First-principles data

* BaCu2SiTe4 [I222]: r²SCAN + spin-orbit coupling (remark: The undoped crystal's own electrons and holes change the coefficient by 10 μV/K or more up to 10¹⁹ per cm³ at 300 K, up to 10¹⁹ at 600 K and up to 10²⁰ at 900 K, and the second set's often at heavier doping and lower temperature too. Those values, of which some even have their sign reversed, hang on the gap, and on giving electrons and holes the same relaxation time. r2SCAN usually makes a gap too narrow. HSE06 gives these bands a gap of 0.59 eV) intrinsic conductivity normalised by the relaxation time τ at 300 K 0.16 ×10¹⁸ per Ω m s, intrinsic conductivity normalised by the relaxation time τ at 600 K 0.96 ×10¹⁸ per Ω m s, intrinsic conductivity normalised by the relaxation time τ at 900 K 2.2 ×10¹⁸ per Ω m s
* rucklidgeite (PbBi₂Te₄) [R3̄m]: HSE06 + spin-orbit coupling intrinsic conductivity normalised by the relaxation time τ at 300 K 0.28 ×10¹⁸ per Ω m s, intrinsic conductivity normalised by the relaxation time τ at 600 K 1.9 ×10¹⁸ per Ω m s, intrinsic conductivity normalised by the relaxation time τ at 900 K 4.3 ×10¹⁸ per Ω m s
* monoclinic Ag₃SbSe₂S₂ [C2]: r²SCAN + spin-orbit coupling (remark: The undoped crystal's own electrons and holes change the coefficient by 10 μV/K or more up to 10¹⁸ per cm³ at 600 K and up to 10¹⁹ at 900 K, and the second set's often at heavier doping and lower temperature too. Those values, of which some even have their sign reversed, hang on the gap, and on giving electrons and holes the same relaxation time. r2SCAN usually makes a gap too narrow. HSE06 gives these bands a gap of 1.07 eV) intrinsic conductivity normalised by the relaxation time τ at 300 K 2.3e-05 ×10¹⁸ per Ω m s, intrinsic conductivity normalised by the relaxation time τ at 600 K 0.016 ×10¹⁸ per Ω m s, intrinsic conductivity normalised by the relaxation time τ at 900 K 0.19 ×10¹⁸ per Ω m s
* PbSe [P63mc]: HSE06 + spin-orbit coupling intrinsic conductivity normalised by the relaxation time τ at 300 K 0.28 ×10¹⁸ per Ω m s, intrinsic conductivity normalised by the relaxation time τ at 600 K 1.7 ×10¹⁸ per Ω m s, intrinsic conductivity normalised by the relaxation time τ at 900 K 4.3 ×10¹⁸ per Ω m s
* orthorhombic CuVO₄ [Imma]: r²SCAN + spin-orbit coupling (remark: The undoped crystal's own electrons and holes change the coefficient by 10 μV/K or more up to 10¹⁹ per cm³ at 600 K and up to 10²⁰ at 900 K, and the second set's often at heavier doping and lower temperature too. Those values hang on the gap, and on giving electrons and holes the same relaxation time. r2SCAN usually makes a gap too narrow. HSE06 gives these bands a gap of 1.88 eV) undoped electrical conductivity over relaxation time along the a axis at 300 K 0.00069 ×10¹⁸ per Ω m s, undoped electrical conductivity over relaxation time along the a axis at 600 K 0.16 ×10¹⁸ per Ω m s, undoped electrical conductivity over relaxation time along the a axis at 900 K 1.2 ×10¹⁸ per Ω m s, σb/τ (undoped, 300 K) 0.0024 ×10¹⁸ per Ω m s, σb/τ (undoped, 600 K) 0.49 ×10¹⁸ per Ω m s, σb/τ (undoped, 900 K) 3.2 ×10¹⁸ per Ω m s
* monoclinic Ge₂TeS₂ [Cc]: r²SCAN + spin-orbit coupling relaxation-time-normalized electrical conductivity of the undoped crystal along its most conductive axis at 900 K 0.0033 ×10¹⁸ per Ω m s, undoped electrical conductivity normalised by relaxation time τ (second principal axis, 900 K) 0.0020 ×10¹⁸ per Ω m s, σ3/τ (undoped, 900 K) 0.00065 ×10¹⁸ per Ω m s
* tetragonal AgGaTe₂ [I4̄2d]: HSE06 + spin-orbit coupling intrinsic conductivity normalised by the relaxation time τ at 600 K 8.2e-05 ×10¹⁸ per Ω m s, intrinsic conductivity normalised by the relaxation time τ at 900 K 0.0047 ×10¹⁸ per Ω m s
* monoclinic AuSbTe [C2/c]: HSE06 + spin-orbit coupling σ3/τ (undoped, 300 K) 0.0024 ×10¹⁸ per Ω m s, σ3/τ (undoped, 600 K) 0.31 ×10¹⁸ per Ω m s, σ3/τ (undoped, 900 K) 1.9 ×10¹⁸ per Ω m s
* tetragonal Ba₂Ca₂Bi₂Se [I4/mmm]: r²SCAN + spin-orbit coupling (remark: The undoped crystal's own electrons and holes change the coefficient by 10 μV/K or more up to 10¹⁸ per cm³ at 600 K and up to 10¹⁹ at 900 K, and the second set's often at heavier doping and lower temperature too. Those values hang on the gap, and on giving electrons and holes the same relaxation time. r2SCAN usually makes a gap too narrow. HSE06 gives these bands a gap of 0.45 eV) intrinsic conductivity normalised by the relaxation time τ at 300 K 0.0024 ×10¹⁸ per Ω m s, intrinsic conductivity normalised by the relaxation time τ at 600 K 0.16 ×10¹⁸ per Ω m s, intrinsic conductivity normalised by the relaxation time τ at 900 K 0.77 ×10¹⁸ per Ω m s
* orthorhombic ZnP [Pbca]: r²SCAN + spin-orbit coupling (remark: The undoped crystal's own electrons and holes change the coefficient by 10 μV/K or more up to 10¹⁸ per cm³ at 900 K, and the second set's often at heavier doping and lower temperature too. Those values hang on the gap, and on giving electrons and holes the same relaxation time. r2SCAN usually makes a gap too narrow. HSE06 gives these bands a gap of 1.41 eV) intrinsic conductivity normalised by the relaxation time τ at 600 K 0.00040 ×10¹⁸ per Ω m s, intrinsic conductivity normalised by the relaxation time τ at 900 K 0.022 ×10¹⁸ per Ω m s
* AgZn2GaO4 [I-42m]: r²SCAN + spin-orbit coupling (remark: The undoped crystal's own electrons and holes change the coefficient by 10 μV/K or more up to 10¹⁹ per cm³ at 600 K and up to 10²⁰ at 900 K, and the second set's often at heavier doping and lower temperature too. Those values, of which some even have their sign reversed, hang on the gap, and on giving electrons and holes the same relaxation time. r2SCAN usually makes a gap too narrow. HSE06 gives these bands a gap of 1.60 eV) intrinsic conductivity normalised by the relaxation time τ at 300 K 0.0010 ×10¹⁸ per Ω m s, intrinsic conductivity normalised by the relaxation time τ at 600 K 0.20 ×10¹⁸ per Ω m s, intrinsic conductivity normalised by the relaxation time τ at 900 K 1.3 ×10¹⁸ per Ω m s
* ScSbSe3 [P21/m]: HSE06 + spin-orbit coupling relaxation-time-normalized electrical conductivity of the undoped crystal along its most conductive axis at 600 K 0.00021 ×10¹⁸ per Ω m s, relaxation-time-normalized electrical conductivity of the undoped crystal along its most conductive axis at 900 K 0.012 ×10¹⁸ per Ω m s, undoped electrical conductivity normalised by relaxation time τ (second principal axis, 600 K) 0.00019 ×10¹⁸ per Ω m s, undoped electrical conductivity normalised by relaxation time τ (second principal axis, 900 K) 0.0094 ×10¹⁸ per Ω m s, σ3/τ (undoped, 600 K) 8e-05 ×10¹⁸ per Ω m s, σ3/τ (undoped, 900 K) 0.0039 ×10¹⁸ per Ω m s
* monoclinic ordered HgGeAs₀.₅P₁.₅ [C2]: r²SCAN + spin-orbit coupling (remark: The undoped crystal's own electrons and holes change the coefficient by 10 μV/K or more up to 10¹⁸ per cm³ at 300 K, up to 10¹⁹ at 600 K and up to 10¹⁹ at 900 K, and the second set's often at heavier doping and lower temperature too. Those values, of which some even have their sign reversed, hang on the gap, and on giving electrons and holes the same relaxation time. r2SCAN usually makes a gap too narrow. HSE06 gives these bands a gap of 0.49 eV) relaxation-time-normalized electrical conductivity of the undoped crystal along its most conductive axis at 300 K 0.16 ×10¹⁸ per Ω m s, relaxation-time-normalized electrical conductivity of the undoped crystal along its most conductive axis at 600 K 0.84 ×10¹⁸ per Ω m s, relaxation-time-normalized electrical conductivity of the undoped crystal along its most conductive axis at 900 K 1.8 ×10¹⁸ per Ω m s, undoped electrical conductivity normalised by relaxation time τ (second principal axis, 300 K) 0.080 ×10¹⁸ per Ω m s, undoped electrical conductivity normalised by relaxation time τ (second principal axis, 600 K) 0.51 ×10¹⁸ per Ω m s, undoped electrical conductivity normalised by relaxation time τ (second principal axis, 900 K) 1.3 ×10¹⁸ per Ω m s
* hexagonal BaSb [P6̄2m]: r²SCAN + spin-orbit coupling (remark: The undoped crystal's own electrons and holes change the coefficient by 10 μV/K or more up to 10¹⁹ per cm³ at 600 K and up to 10²⁰ at 900 K, and the second set's often at heavier doping and lower temperature too. Those values, of which some even have their sign reversed, hang on the gap, and on giving electrons and holes the same relaxation time. r2SCAN usually makes a gap too narrow. HSE06 gives these bands a gap of 0.51 eV) undoped electrical conductivity over relaxation time along the a axis at 300 K 0.0022 ×10¹⁸ per Ω m s, undoped electrical conductivity over relaxation time along the a axis at 600 K 0.088 ×10¹⁸ per Ω m s, undoped electrical conductivity over relaxation time along the a axis at 900 K 0.34 ×10¹⁸ per Ω m s, undoped conductivity σ along lattice vector c divided by scattering time τ at 300 K 0.019 ×10¹⁸ per Ω m s, undoped conductivity σ along lattice vector c divided by scattering time τ at 600 K 0.90 ×10¹⁸ per Ω m s, undoped conductivity σ along lattice vector c divided by scattering time τ at 900 K 4.6 ×10¹⁸ per Ω m s
* HfSe2 [R-3m]: HSE06 + spin-orbit coupling intrinsic conductivity normalised by the relaxation time τ at 600 K 0.0025 ×10¹⁸ per Ω m s, intrinsic conductivity normalised by the relaxation time τ at 900 K 0.069 ×10¹⁸ per Ω m s
* orthorhombic Cs₂ZrSe₃ [Cmcm]: r²SCAN + spin-orbit coupling intrinsic conductivity normalised by the relaxation time τ at 900 K 0.00043 ×10¹⁸ per Ω m s
* IrAl3 [P63/mmc]: r²SCAN + spin-orbit coupling (remark: The undoped crystal's own electrons and holes change the coefficient by 10 μV/K or more up to 10²¹ per cm³ at 300 K, up to 10²¹ at 600 K and up to 10²¹ at 900 K, and the second set's often at heavier doping and lower temperature too. Those values, of which some even have their sign reversed, hang on the overlap, and on giving electrons and holes the same relaxation time. HSE06 gives these bands no gap) intrinsic conductivity normalised by the relaxation time τ at 300 K 220 ×10¹⁸ per Ω m s, intrinsic conductivity normalised by the relaxation time τ at 600 K 220 ×10¹⁸ per Ω m s, intrinsic conductivity normalised by the relaxation time τ at 900 K 220 ×10¹⁸ per Ω m s
* tetragonal Ba₅Bi₂O₂ [P4/mmm]: HSE06 + spin-orbit coupling undoped electrical conductivity over relaxation time along the a axis at 300 K 0.028 ×10¹⁸ per Ω m s, undoped electrical conductivity over relaxation time along the a axis at 600 K 0.34 ×10¹⁸ per Ω m s, undoped electrical conductivity over relaxation time along the a axis at 900 K 0.99 ×10¹⁸ per Ω m s, undoped conductivity σ along lattice vector c divided by scattering time τ at 300 K 0.038 ×10¹⁸ per Ω m s, undoped conductivity σ along lattice vector c divided by scattering time τ at 600 K 0.49 ×10¹⁸ per Ω m s, undoped conductivity σ along lattice vector c divided by scattering time τ at 900 K 1.6 ×10¹⁸ per Ω m s
* HgGeSe [C2/m]: HSE06 + spin-orbit coupling σ3/τ (undoped, 300 K) 28 ×10¹⁸ per Ω m s, σ3/τ (undoped, 600 K) 30 ×10¹⁸ per Ω m s, σ3/τ (undoped, 900 K) 33 ×10¹⁸ per Ω m s
* Mg2HgTe3 [Cc]: HSE06 + spin-orbit coupling relaxation-time-normalized electrical conductivity of the undoped crystal along its most conductive axis at 900 K 6.8e-05 ×10¹⁸ per Ω m s, undoped electrical conductivity normalised by relaxation time τ (second principal axis, 900 K) 5.9e-05 ×10¹⁸ per Ω m s, σ3/τ (undoped, 900 K) 5.7e-05 ×10¹⁸ per Ω m s
* monoclinic PdSb₂S₄ [P2₁/c]: r²SCAN + spin-orbit coupling (remark: The undoped crystal's own electrons and holes change the coefficient by 10 μV/K or more up to 10¹⁹ per cm³ at 900 K, and the second set's often at heavier doping and lower temperature too. Those values hang on the gap, and on giving electrons and holes the same relaxation time. r2SCAN usually makes a gap too narrow. HSE06 gives these bands a gap of 1.40 eV) intrinsic conductivity normalised by the relaxation time τ at 600 K 0.0035 ×10¹⁸ per Ω m s, intrinsic conductivity normalised by the relaxation time τ at 900 K 0.083 ×10¹⁸ per Ω m s
* tetragonal KInTe₂ [I4/mcm]: HSE06 + spin-orbit coupling undoped electrical conductivity over relaxation time along the a axis at 900 K 0.00038 ×10¹⁸ per Ω m s, undoped conductivity σ along lattice vector c divided by scattering time τ at 900 K 0.00060 ×10¹⁸ per Ω m s
* orthorhombic ordered Cd₀.₂Zn₀.₈Te₀.₈Se₀.₂ [Imm2]: r²SCAN + spin-orbit coupling undoped electrical conductivity over relaxation time along the a axis at 900 K 0.00081 ×10¹⁸ per Ω m s, σb/τ (undoped, 900 K) 0.00075 ×10¹⁸ per Ω m s, undoped conductivity σ along lattice vector c divided by scattering time τ at 900 K 0.00079 ×10¹⁸ per Ω m s
* trigonal Bi₄GeSe₇ [P3̄m1]: r²SCAN + spin-orbit coupling (remark: The undoped crystal's own electrons and holes change the coefficient by 10 μV/K or more up to 10¹⁸ per cm³ at 300 K, up to 10¹⁹ at 600 K and up to 10²⁰ at 900 K, and the second set's often at heavier doping and lower temperature too. Those values, of which some even have their sign reversed, hang on the gap, and on giving electrons and holes the same relaxation time. r2SCAN usually makes a gap too narrow. HSE06 gives these bands a gap of 0.23 eV) intrinsic conductivity normalised by the relaxation time τ at 300 K 0.051 ×10¹⁸ per Ω m s, intrinsic conductivity normalised by the relaxation time τ at 600 K 0.56 ×10¹⁸ per Ω m s, intrinsic conductivity normalised by the relaxation time τ at 900 K 1.8 ×10¹⁸ per Ω m s